First-principles data

PBEsol run on ordered W0.5Mo0.5N (Pmm2), -2% uniaxial strain along [100] finished: volume per atom = 9.9 Å3/atom
PBE run on Fe-Pt-Ni compound Fe2PtNi (P2/m) finished: formation energy from the elements = -0.07 eV/atom
r²SCAN run on ordered Sc0.5In0.5N (Fd-3m) finished: calculated electronic band gap = 2.10 eV
PBEsol run on Mn-Co compound MnCo3 (P4/mmm) (remark: without LO-TO splitting) finished: top zone-centre optical mode = 267 cm-1